rhombohedral ordered Mg0.5Cd0.5S in R3m, No. 160, ε = +1% along [0001], all other strain components zero
functional: WC
ΔE vs. the undeformed cell: 0.680 meV/atom
uniaxial stress (+ tensile, − compressive): 0.895 GPa

Mo2SSe2Te in R3m, +2.4% biaxial strain in the (0001) plane, other dimensions held
functional: r2SCAN+D3(BJ)
ΔE vs. the undeformed cell: 16.20 meV/atom
⟨σ_∥⟩ (tension positive): 4.950 GPa

tetragonal Au2ZnSiTe4 in I-4, No. 82
functional: DFT (LDA)
V/N: 28.0 Å³/atom

LiScI4 in P2/m
functional: DFT (LDA)
ΔH_f: -1.59 eV per atom

Sr2AgSb in R-3m
functional: rVV10
ΔH_f: -0.74 eV per atom

rutile MoO2 in P42/mnm
functional: DFT-PBEsol
magnetic moment: 0.62 μ_B/atom

Heusler VFe2Ga
functional: MS2
V/N: 11.3 Å³/atom

Cs4Li4Te3Se in I4mm
functional: PET-MAD-S 1.6 (machine-learned potential)
V/N: 33.6 Å³/atom

rhombohedral Hf3TaN3 in R3m, No. 160, fixed Hf3ZrN3 cell
functional: OFR2
mean density of states in a window of roughly ±0.2 eV centred on E_F: 0.427 states/eV per atom

tetragonal CaCoMnGe2 in I-4m2, No. 119, (001) plane strained biaxially by +1.5%, remaining dimensions unchanged
functional: DFT-r2SCAN
lowest zone-center optical phonon frequency (negative if imaginary): -315.0 cm^-1

hexagonal ordered W0.25Mo0.75Se2 in P-6m2, No. 187, ε = +1.5% along [11-20], all other strain components zero
functional: r2SCANh
calculated direct band gap: 1.660 eV

monoclinic LiAuP2 in Cm, No. 8
functional: DFT-r2SCAN
calculated direct band gap: 1.197 eV